formula & system & method & remark & Fermi level, counted upwards from the conduction band minimum, at which the ion takes two electrons and parts into a neutral O vacancy and a distant ion (charge +1) [eV] \\
\hline
substitutional Cl at the O site in amorphous InGaZnO4 quenched at 3 K/ps & site mean & hybrid DFT (HSE06) & a learned potential made the glass; not checked against measurements; some of the neutral vacancies are shallow in r2SCAN, and may ionise in a larger cell & 0.49 \\